DFT results

Formula & Case & Theory & Remark & Ge 3d5/2 initial-state shift vs. the substrate line [eV] \\
\hline
clean (100) surface of germanium with p(2×2) ordering of buckled dimers & surface Ge atom (bonded to 3 Ge; 0.8 Å below the surface's top heavy atom; one of 4 alike) & r2SCAN ΔSCF on r2SCAN+rVV10 geometries & a 3p hole stands in for the 3d one & 0.31 \\